Computed values

| Crystal | System | Theory | Remark | Result |
|---|---|---|---|---|
| amorphous Si63Mg37 oxide | - | r²SCAN+rVV10 | a learned potential made the glass | isochoric specific heat capacity from harmonic phonons at 500 K 1.01 J/g·K; isochoric specific heat capacity from harmonic phonons at 600 K 1.07 J/g·K |
| amorphous Al2MgO4 | Si_Al, mean over sites | DFT-HSE06 | this method failed its lab check; a learned potential made the glass; only 2 of 6 sites gave a value | U_eff = E(q+1) + E(q−1) − 2E(q) at q = 0 -0.91 eV |
| amorphous In40Ga33Zn27 oxide | - | r²SCAN+rVV10 | a learned potential made the glass | κ_min (Cahill-Pohl, 300 K) 0.93 W/m-K; Cahill minimum lattice thermal conductivity κ_min at high temperature 1.0 W/m-K; longitudinal sound velocity vl 5.05 km/s; shear wave velocity 2.57 km/s |
| Fe-B-W glass (26 at.% B and 5 at.% W, balance Fe) | - | DFT-r2SCAN | a learned potential made the glass; this method failed its lab check | lattice thermal conductivity at room temperature 0.78 W/m-K |
| amorphous hafnium strontium lanthanum barium oxide (Hf0.48Sr0.22La0.2Ba0.1O1.58) | - | r²SCAN+rVV10 | a learned potential made the glass; this method failed its lab check; its conductivities tend to be low | Allen–Feldman thermal conductivity κAF at T = 600 K 0.751 W/m-K |
| amorphous AlN | Sc_Al | DFT-HSE06 | this method failed its lab check in oxides; a learned potential made the glass; the carrier often lies away from the defect | standard deviation of the (+1/0) trap level above EV among sites 0.20 eV; standard deviation of the (0/-1) trap level above EV among sites 0.27 eV |
| amorphous hafnium tantalum aluminum oxide (Hf0.52Ta0.27Al0.21O2.03) | - | DFT-r2SCAN | a learned potential made the glass | ε(0) 17.233 |
| amorphous HfO2 | C_i, mean over sites | DFT-HSE06 | this method failed its lab check; a learned potential made the glass | transition level ε(−/2−) measured from the VBM 3.47 eV; transition level ε(−/2−) measured down from the CBM 2.14 eV; transition level ε(2−/3−) measured from the VBM 4.54 eV; transition level ε(2−/3−) measured down from the CBM 1.08 eV; transition level ε(3−/4−) measured from the VBM 3.61 eV; transition level ε(3−/4−) measured down from the CBM 2.00 eV |